Simulation summary

compound; space group; case; functional; remark; result
wurtzite GaN; -; Hf_Ga center, charge +1; PBEsol; from a small supercell, whose images affect the defect strongly; "shortest Hf–N distance around Hf (×3) 2.03 angstrom; spring constant along the Hf–N axis for each of the 3 nearest N atoms 15.5 eV/Å²; separation between hafnium and its 4th closest neighboring nitrogen atom 2.04 angstrom; bond-stretching force constant k between Hf and its 4th closest N atom 14.2 eV/Å²"
B1 N1; F-43m; Hf_B center, charge +1; HSE06; from a small supercell, whose images affect the defect strongly; "shortest Hf–N distance around Hf (×4) 1.89 angstrom; spring constant along the Hf–N axis for each of the 4 nearest N atoms 33.2 eV/Å²"